HSE06 predicts that the F–F complex (F(O)–F(O)) in monoclinic zirconium(IV) oxide (charge +1, spin 1/2, on the O site with 3 Zr at a mean 2.09 Å and the O site with 3 Zr at a mean 2.09 Å, about C1 symmetry, nucleus: Zr with 5 O at 2.11 to 2.20 Å and 2 F at 2.21 Å, with the most spin) (remark: hardly checked against measurements for such a metal; much of the isotropic part may be the PAW potential's error; the isotropic part is numerically unsure by about 3 MHz; the orbital term is left out, and may be large; the isotropic part lacks core polarization) has a zirconium-91 principal hyperfine coupling (smallest in magnitude) of 57.8 MHz, a zirconium-91 principal hyperfine coupling (intermediate in magnitude) of 91.5 MHz and an A(⁹¹Zr) principal value (largest in magnitude) of 111 MHz.